Calculated properties

With r²SCAN+rVV10, we obtain for a surface Ta atom (bonded to 5 N, and to 2 C of the adsorbate; 0.6 Å below the adsorbate-free surface's top heavy atom) beside intact adsorbed MgCp2 on adsorbate-free cubic-phase TaN(100) with structural distortion (surface coverage 0.65 nm⁻²) (remark: the thin slab distorts; the surface is metastable, as it has a lower form; partly dissociated, with a bond stretched by over 18%) a shortest bond length Ta-N of 2.19 Å, a longest bond length Ta-N of 2.24 Å, a shortest bond length Ta-C (to the adsorbate) of 2.77 Å and a longest bond length Ta-C (to the adsorbate) of 2.85 Å.